Calculated properties

Formula	Symmetry	System	Method	Result
tetragonal Mg12In3Ga	P4/mmm	-	DFT-r2SCAN	density of states N(E) averaged over approximately E_F ± 0.4 eV 0.380 states/eV per atom
Nb3Ag2	Fmmm	-	optB88-vdW	density of states N(E) averaged over approximately E_F ± 0.4 eV 0.674 states/eV per atom
cubic Nb6PtAg	Pm-3	Au_{Ag}, 1-in-4 replacement	DFT-PBEsol	density of states N(E) averaged over approximately E_F ± 0.4 eV 1.062 states/eV per atom
Sc2Hf2PdPt11	I4/mmm	-	MS0	density of states N(E) averaged over approximately E_F ± 0.4 eV 0.432 states/eV per atom
rhombohedral Ca2Rh3As	R-3m	B_{i}⁰, cell size N_atoms = 24	DFT-r2SCAN	density of states N(E) averaged over approximately E_F ± 0.4 eV 0.452 states/eV per atom
monoclinic NbVW2Si2C6	Cm	-	DFT-PBEsol	density of states N(E) averaged over approximately E_F ± 0.4 eV 0.373 states/eV per atom
rhombohedral V7Al	R-3m	Tl_{Al}, 1-in-4 replacement	DFT-r2SCAN	density of states N(E) averaged over approximately E_F ± 0.4 eV 1.195 states/eV per atom
monoclinic ZrTi5C6	C2/m	N_{C} (site 1 of 2), 1-in-18 replacement	DFT-PBEsol	density of states N(E) averaged over approximately E_F ± 0.4 eV 0.176 states/eV per atom
trigonal WSi2C3	P3m1	Sn_{C} (next to 1 Si and 3 W), 16.7% Sn substitution	DFT-r2SCAN	density of states N(E) averaged over approximately E_F ± 0.4 eV 0.321 states/eV per atom
tetragonal Ca2RuIr3Si4	P-4m2	V_{Ru}⁰, cell size N_atoms = 40	DFT-PBEsol	density of states N(E) averaged over approximately E_F ± 0.4 eV 0.457 states/eV per atom
trigonal Mg3IrZn8	P3m1	Mn_{Mg} (next to 4 Mg and 12 Zn), 1-in-9 replacement	vdW-DF	density of states N(E) averaged over approximately E_F ± 0.4 eV 0.258 states/eV per atom; spin polarisation in the vicinity of the Fermi level -20.52 %; total magnetic moment per cell 2.26 μB; maximum local spin moment 3.317 μB
triclinic Sr5PtAg2	P-1	-	DFT-r2SCAN	density of states N(E) averaged over approximately E_F ± 0.4 eV 0.566 states/eV per atom
ZrCuSn	P63mc	neutral Cu vacancy, 36-atom cell	DFT-r2SCAN	density of states N(E) averaged over approximately E_F ± 0.4 eV 0.374 states/eV per atom
tetragonal TaPd14Cu	P4/mmm	-	DFT-r2SCAN	density of states N(E) averaged over approximately E_F ± 0.4 eV 0.948 states/eV per atom
Ti8Al2CN5	P-3m1	Zn substituting for Al, 25% Zn	HSEsol	density of states N(E) averaged over approximately E_F ± 0.4 eV 0.278 states/eV per atom
InBi2Se4	Pbam	-	DFT-PBEsol	density of states N(E) averaged over approximately E_F ± 0.4 eV 0.292 states/eV per atom
monoclinic Sc3SiTe2	C2/m	Sn_{Si}, 1-in-6 replacement	DFT-HSE06	density of states N(E) averaged over approximately E_F ± 0.4 eV 0.324 states/eV per atom
tetragonal TiTaAl4	I-4m2	-	r2SCAN+SOC	density of states N(E) averaged over approximately E_F ± 0.4 eV 0.455 states/eV per atom
trigonal Rh2Pd	P-3m1	Ag_{Pd}, 1-in-9 replacement	DFT-r2SCAN	density of states N(E) averaged over approximately E_F ± 0.4 eV 1.508 states/eV per atom
monoclinic PdPt23Te12	Cm	-	HSE12s	density of states N(E) averaged over approximately E_F ± 0.4 eV 0.369 states/eV per atom
tetragonal Ba3Ir4Ge4	I-42m	-	DFT (LDA)	density of states N(E) averaged over approximately E_F ± 0.4 eV 0.527 states/eV per atom
tetragonal La4AsTe3	I4/mmm	Cl_{Te} (site 1 of 2), 16.7% Cl substitution	PBEsol+D3(BJ)	density of states N(E) averaged over approximately E_F ± 0.4 eV 0.630 states/eV per atom
rhombohedral Ag3O2	R-3m	-	mTASK	density of states N(E) averaged over approximately E_F ± 0.4 eV 0.518 states/eV per atom
hexagonal RhCu3Ga3	P6_3/m	-	AM05	density of states N(E) averaged over approximately E_F ± 0.4 eV 0.358 states/eV per atom